Computed values

[transition-state theory on rev-vdW-DF2//r2SCAN+rVV10] bare Ru(0001) surface, tetrakis(dimethylamido)zirconium adsorbed, supercell area of 1.01 nm² (remark: this method missed its lab check on desorption; crowded by its periodic images): Arrhenius activation energy of molecular desorption (250 °C) = 3.35 eV, log10 of the rate constant of molecular desorption in s⁻¹ (150 °C) = -16.1, log10 of the rate constant of molecular desorption in s⁻¹ (250 °C) = -8.4, log10 of the rate constant of molecular desorption in s⁻¹ (350 °C) = -3.3, log10 of the rate constant of molecular desorption in s⁻¹ (450 °C) = 0.4
[transition-state theory on optB88-vdW//r2SCAN+rVV10] amorphous SiO2 with 4.1 OH per nm², FC6H4NH2 adsorbed, 1.45 nm² cell (remark: not checked against measurements; one patch of a glass that a learned potential made; the slab has a lower form): Arrhenius activation energy of molecular desorption (250 °C) = 1.25 eV, log10 of the rate constant of molecular desorption in s⁻¹ (150 °C) = 3.5, log10 of the rate constant of molecular desorption in s⁻¹ (250 °C) = 6.3, log10 of the rate constant of molecular desorption in s⁻¹ (350 °C) = 8.2, log10 of the rate constant of molecular desorption in s⁻¹ (450 °C) = 9.6
[transition-state theory on r2SCAN+rVV10] bare W(110) surface, bis(diethylamino)silane adsorbed on a full inhibitor layer of aniline (bound by aniline → C6H6N* + ½ H2; 2.0 per nm²), less one molecule per cell,, supercell area of 1.48 nm² (remark: not checked against measurements; with estimated vibrations): Arrhenius activation energy of molecular desorption (250 °C) = 4.12 eV, log10 of the prefactor of molecular desorption in s⁻¹ (250 °C) = 20.5, log10 of the rate constant of molecular desorption in s⁻¹ (150 °C) = -28.7, log10 of the rate constant of molecular desorption in s⁻¹ (250 °C) = -19.3, log10 of the rate constant of molecular desorption in s⁻¹ (350 °C) = -12.9
[transition-state theory on HSE06-D3(BJ)//r2SCAN+rVV10] amorphous Si₃N₄ with 4.3×10¹⁴ cm⁻² NH₂ and 4.3×10¹⁴ cm⁻² NH, H2 adsorbed on a full inhibitor layer of HCOOH (bound by HCOOH + NH2* → CHO2* + NH3; 4.3 per nm²), supercell area of 1.16 nm² (remark: r2SCAN+rVV10 missed its lab check on layers' densities and losses; one patch of a glass that a learned potential made; the slab has a lower form): Arrhenius activation energy of molecular desorption (250 °C) = 0.03 eV, log10 of the rate constant of molecular desorption in s⁻¹ (150 °C) = 12.7, log10 of the rate constant of molecular desorption in s⁻¹ (250 °C) = 12.8, log10 of the rate constant of molecular desorption in s⁻¹ (350 °C) = 12.8, log10 of the rate constant of molecular desorption in s⁻¹ (450 °C) = 12.8
[transition-state theory on rev-vdW-DF2//r2SCAN+rVV10] clean (100)-oriented TiN surface, Mo(C6H6)2 adsorbed on a full inhibitor layer of aniline (bound by aniline → C6H6N* + ½ H2; 4.5 per nm²), less one molecule per cell,, supercell area of 1.78 nm² (remark: not checked against measurements; a structure isn't fully relaxed; with estimated vibrations): Arrhenius activation energy of molecular desorption (250 °C) = 0.50 eV, log10 of the rate constant of molecular desorption in s⁻¹ (150 °C) = 10.4, log10 of the rate constant of molecular desorption in s⁻¹ (250 °C) = 11.6, log10 of the rate constant of molecular desorption in s⁻¹ (350 °C) = 12.4
[transition-state theory on optB88-vdW//r2SCAN+rVV10] amorphous Al2O3 with 7.2 OH per nm², MoCl5 adsorbed on a full inhibitor layer of benzenethiol (bound by PhSH + OH* → C6H5S* + H2O; 2.7 per nm²), less one molecule per cell,, 1.11 nm² cell (remark: not checked against measurements; one patch of a glass that a learned potential made; the slab has a lower form; with estimated vibrations): Arrhenius activation energy of molecular desorption (400 °C) = 1.74 eV, log10 of the rate constant of molecular desorption in s⁻¹ (250 °C) = 2.7, log10 of the rate constant of molecular desorption in s⁻¹ (400 °C) = 6.4, log10 of the rate constant of molecular desorption in s⁻¹ (550 °C) = 8.8
[transition-state theory on rev-vdW-DF2//r2SCAN+rVV10] bare Mo(110) surface, bis(cyclopentadienyl)dihydridomolybdenum adsorbed on a full inhibitor layer of acetylacetone (enol) (bound by Hacac → C5H7O2* + ½ H2; 3.3 per nm²), less one molecule per cell,, supercell area of 1.54 nm² (remark: not checked against measurements; with estimated vibrations): Arrhenius activation energy of molecular desorption (250 °C) = 0.58 eV, log10 of the rate constant of molecular desorption in s⁻¹ (150 °C) = 10.1, log10 of the rate constant of molecular desorption in s⁻¹ (250 °C) = 11.5, log10 of the rate constant of molecular desorption in s⁻¹ (350 °C) = 12.3